AlSc2InO6 (space group #146), +1.5% biaxial strain parallel to (0001), zero out-of-plane strain / LAK (remark: doubtful: it includes the strain energy of another functional's geometry) / strain energy: -19.26 meV per atom
1T-TiSe2 (space group P-3m1) / r²SCAN+D3(BJ) (remark: without LO-TO splitting) / highest optical phonon frequency at Γ: 308 cm-1
In4P3As (space group Cm) / r²SCAN / calculated E_gap: 0.80 eV
paraelectric LiNbO3 (space group R-3c), +1.5% biaxial strain in the (11-20) plane / LDA / calculated E_gap: 2.24 eV [experiment: unstrained LiNbO3 (trigonal, R3c): band gap = 4.2 eV (single crystal)]